Calculated properties

* bare monoclinic HfO2(-111), surface Hf atom (bonded to 6 O, and to S of the adsorbate; 1.3 Å below the adsorbate-free surface's top heavy atom) beside reacted H2S (split into SH (on Hf) and H (on O)), coverage 0.76 per nm²: r2SCAN ΔSCF on r2SCAN+rVV10 geometries (remark: its lab check passed, but had no case like this; other products may be lower; less sure for a transition metal in a compound) Hf 4f7/2 core-level shift with respect to the substrate line -0.11 eV, initial-state contribution to the substrate-referenced hafnium 4f7/2 binding-energy shift -0.10 eV, final-state contribution to the Hf 4f7/2 core-level shift relative to the substrate peak -0.01 eV